| formula | symmetry | case | method | S-wave velocity of the polycrystalline material [km/s] | θD from the mean sound velocity [K] | experiment |
|---|---|---|---|---|---|---|
| cubic ordered Rb₀.₂₅K₀.₇₅Cl | Pm3̄m | - | PET-OMAD-S (machine-learned potential) | 2.041 | 213.8 | Rb0.25K0.75Cl (alloy, rock salt, Fm-3m): transverse speed of sound 1.986 km/s (300 K, Hill average from single-crystal constants, resonance), Debye temperature 207.1 K (300 K, from elastic constants, Hill average from single-crystal constants, resonance) |
| Li3Sb | Fm-3m | +0.8% uniaxial strain along [110] | GGA-PBEsol | 2.812 | 357.3 | - |
| trigonal GaAl₂N₃ | P3m1 | -3% biaxial strain in the (0001) plane | GGA-PBEsol | 5.047 | 771.3 | - |
| rhombohedral ordered Mg₀.₅Zn₀.₅Se | R3̄m | -2.4% uniaxial strain along [0001] | GGA-PBEsol | 2.537 | 315.9 | - |